compound & case & method & remark & result \\
\hline
amorphous HfO2 with 6.7 OH per nm² & reaction Hf(NMe2)4 → HfC8H24N4(H)* (in which the surface's O-H bond parts, with what it took from the surface in brackets; Hf(NMe2)4 = tetrakis(dimethylamido)hafnium) at a full inhibitor layer of benzotriazole (bound by benzotriazole + OH* → C6H4N3* + H2O; 4.2 per nm²), 1.19 nm² cell & r2SCAN+rVV10 & one patch of a glass that a learned potential made; the inhibitors move aside, over an unknown barrier & transition-state N–H distance (reacting atoms) 1.68 Å; transition-state O–H distance (reacting atoms) 1.05 Å \\
bare Ru(0001) & reaction [C8H17S]* + HfCl4 → Cl* + [C8H17S]HfCl3 at a full inhibitor layer of 1-octanethiol (bound by OctSH → C8H17S* + ½ H2; 5.7 per nm²), less one molecule per cell,, 1.57 nm² cell, gas at 10 Pa & transition-state theory on rev-vdW-DF2//r2SCAN+rVV10 & not checked against measurements; from a constrained structure, not a true saddle; the products lie above the transition state; the reference layer relaxed to a lower form; the top may be a constrained point on the way into the layer; with estimated vibrations & log10 k_fwd (k_fwd in s⁻¹, adsorbed reactant) at 250 °C 0.9 \\
bare Cu(110) & reaction Hf(NMe2)4 → C8H23HfN4* + H* (by C-H scission; Hf(NMe2)4 = tetrakis(dimethylamido)hafnium) at a full inhibitor layer of aniline (bound by aniline → C6H6N* + ½ H2; 3.7 per nm²), less one molecule per cell,, 1.08 nm² cell, gas at 10 Pa & transition-state theory on r2SCAN+rVV10 & not checked against measurements; assumes that the H is carried off; with estimated vibrations & common logarithm of the net per-site reaction rate in s⁻¹ at 150 °C, competition from other reactions ignored 3.6; common logarithm of the net per-site reaction rate in s⁻¹ at 250 °C, competition from other reactions ignored 2.5; common logarithm of the net per-site reaction rate in s⁻¹ at 350 °C, competition from other reactions ignored 1.3 \\
clean TiN(100) & reaction [CH3O3S]* + MoO2Cl2 → Cl* + [CH3O3S]MoO2Cl* at a full inhibitor layer of methanesulfonic acid (bound by MeSO3H → CH3SO3* + ½ H2; 5.6 per nm²), 1.78 nm² cell, gas at 10 Pa & transition-state theory on r2SCAN+rVV10 & not checked against measurements; from a constrained structure, not a true saddle; its electronic state is in doubt; the final products' energy is unknown; with estimated vibrations & common logarithm of the net per-site reaction rate in s⁻¹ at 250 °C, competition from other reactions ignored -41.1; common logarithm of the net per-site reaction rate in s⁻¹ at 400 °C, competition from other reactions ignored -32.4; common logarithm of the net per-site reaction rate in s⁻¹ at 550 °C, competition from other reactions ignored -26.8 \\
methylated amorphous SiO2 as a model for SiOCH, with 2.8 Si–CH3 nm⁻² and 1.4 OH nm⁻² & reaction O-H* + Si(NCO)4 → O-Si(NCO)3* + HNCO, 1.45 nm² cell & r2SCAN+rVV10 & one patch of a glass that a learned potential made; the slab may have a lower form & dTS(H–N) of the bond formed in the reaction 1.44 Å; dTS(Si–O) of the bond formed in the reaction 1.76 Å; dTS(O–H) of the bond cleaved in the reaction 1.08 Å; dTS(Si–N) of the bond cleaved in the reaction 2.07 Å; TS imaginary frequency (lower bound) 481 cm^-1; zero-point correction to the TS energy referenced to the separated reactants -0.05 eV \\
clean tungsten (110) surface & HfCl4 adsorbed on a full inhibitor layer of benzenethiol (bound by PhSH → C6H5S* + ½ H2; 2.0 per nm²), 1.48 nm² cell & r2SCAN+rVV10 & - & d(Hf_mol···C_inh), shortest 2.51 Å; h(Hf) of the precursor above the uppermost heavy atom of the unperturbed layer 2.5 Å; net charge of the adsorbed molecule by Bader charge analysis -0.13 e \\
amorphous MoO3 with 4.1 OH per nm² (a model of molybdenum's native oxide) & reaction O-[C4H12NSi]* + HfCl4 → O-HfCl3* + [C4H12NSi]Cl at a full inhibitor layer of bis(dimethylamino)dimethylsilane (bound by SiMe2(NMe2)2 + H* → SiC4H12N* + C2H7N; 2.0 per nm²), 1.46 nm² cell, gas at 10 Pa & transition-state theory on rev-vdW-DF2//r2SCAN+rVV10 & not checked against measurements; an unconfirmed saddle; one patch of a glass that a learned potential made; with estimated vibrations & log10 k_fwd (k_fwd in s⁻¹, adsorbed reactant) at 250 °C 2.7 \\